Task: estimate the RPBE//rev-vdW-DF2 result for Ru(acac)2(CO)2* → Ru(acac)(CO)2* + acac* on Ru(10-15) with 5.9 NH nm⁻² preadsorbed (1.69 nm² cell, acac: acetylacetonate) (remark: the layer rearranges into a higher form than its reference, and a lower one may exist; the search may have missed a lower arrangement of the layer; the clean surface was searched harder than the layer; DFT didn't follow the whole path; the clean surface's value is doubtful; it binds differently on the clean surface).
Answer: change in apparent activation energy relative to the clean surface, both measured from the gas phase 1.30 eV

Q: What does r²SCAN+rVV10//rev-vdW-DF2 give for the reaction of adsorbed MoOCl4 with adsorbed Al to give adsorbed MoOCl3 and adsorbed AlCl on Mo(110) pre-covered with 14.3 Al atoms per nm² (in-plane cell area 1.12 nm²) (remark: the same calculation in rev-vdW-DF2 missed its lab check on clean surfaces' barriers; only an estimate, as no saddle converged; the clean surface's value is doubtful)?
A: The change in apparent activation energy relative to the clean surface, both measured from the gas phase is 3.04 eV.

Task: estimate the rev-vdW-DF2 result for the reaction Rh(acac)(CO)2* → Rh(acac)(CO)* + CO* on Rh(111) precovered with 15.9 Zn per nm² (1.57 nm² cell, acac: acetylacetonate) (remark: this method missed its lab check on clean surfaces' barriers; it binds differently on the clean surface).
Answer: change in apparent activation energy relative to the clean surface, both measured from the gas phase 2.92 eV

Q: What does optB88-vdW//rev-vdW-DF2 give for the dissociation of adsorbed CH3CH2I into adsorbed C2H5 and I on Ir(111) with 1.9 preadsorbed Cp ligands per nm² (in-plane cell area 1.61 nm²) (remark: the same calculation in rev-vdW-DF2 missed its lab check on clean surfaces' barriers; the layer has a lower arrangement that the search missed; the clean surface's cell may differ in width; further bonds break past the saddle)?
A: The change in apparent activation energy relative to the clean surface, both measured from the gas phase is 0.28 eV.